Computed values

Mo₂TiWSe₈ (space group Cm, No. 8), Sb atom occupying a Se lattice site (site 4 of 8), substituted fraction x = 1/16 by r²SCAN+D3(BJ) -> lattice constant a 27.04 Å, lattice constant b 3.297 Å, lattice constant c 5.782 Å, mean distance from the doped site to its 3 nearest neighbours 2.870 Å, change in volume per atom 1.222 %
AlNi₅S₂ (space group I4/mmm, No. 139) by r²SCAN+rVV10 -> lattice constant a 3.511 Å, lattice constant c 17.32 Å, density 5.981 g/cm³, mean distance to the nearest neighbour 2.253 Å, mean distance from S to its 4 nearest neighbours 2.177 Å
Cu3Au-type Pt₃Cr, Sn atom occupying a Cr lattice site, substituted fraction x = 1/8 by r2SCAN -> lattice constant a 3.913 Å, mean distance from the doped site to its 12 nearest neighbours 2.810 Å, change in volume per atom 1.505 %
Al₅N₄As (space group Cm, No. 8), C atom occupying a N lattice site (site 1 of 2), substituted fraction x = 1/12 by r2SCAN -> lattice constant a 5.602 Å, lattice constant b 16.71 Å, lattice constant c 3.175 Å, mean distance from the doped site to its 4 nearest neighbours 1.929 Å, change in volume per atom 1.108 %
Pd₅Zr₃ (space group P4/mmm, No. 123) by r2SCAN -> lattice constant a 3.463 Å, lattice constant c 11.72 Å
SnReW (space group I4/mmm, No. 139) by r2SCAN -> lattice constant a 3.155 Å, lattice constant c 21.95 Å, density 14.86 g/cm³, mean distance to the nearest neighbour 2.736 Å, mean distance from Re to its 13 nearest neighbours 2.909 Å
Bi₂Te₂S (space group P1̄, No. 2) by PBEsol -> lattice constant a 4.319 Å, lattice constant b 6.214 Å, lattice constant c 12.04 Å
Zr2WTi2C5 (space group R3m), Al substituting for Zr (site 1 of 2), 1 in 8 by r2SCAN -> lattice constant a 3.156 Å, lattice constant c 38.79 Å, mean distance from the doped site to its 6 nearest neighbours 2.258 Å, change in volume per atom -1.223 %
Ba3Mg2Al7 (space group C2/m) by r2SCAN -> lattice constant a 10.42 Å, lattice constant b 6.016 Å, lattice constant c 10.11 Å
Ni₁₄FeMn (space group P4/mmm, No. 123) by r2SCAN -> lattice constant a 4.961 Å, lattice constant c 7.003 Å
α-As₂Se₃, Co atom occupying an As lattice site (site 1 of 2), substituted fraction x = 1/16 by r²SCAN+D3(BJ) -> lattice constant a 4.266 Å, lattice constant b 9.954 Å, lattice constant c 12.78 Å, mean distance from the doped site to its 3 nearest neighbours 2.287 Å, change in volume per atom -2.088 %
YLa₃Ba₄Te₈ (space group R3̄m, No. 166), Ca atom occupying a Ba lattice site (site 1 of 2), substituted fraction x = 1/8 by r2SCAN -> lattice constant a 9.343 Å, lattice constant c 23.57 Å, mean distance from the doped site to its 6 nearest neighbours 3.363 Å, change in volume per atom -1.309 %